Task: estimate the r²SCAN+rVV10 result for Mg2ZnSe2S [P2_1].
Answer: B0 59 GPa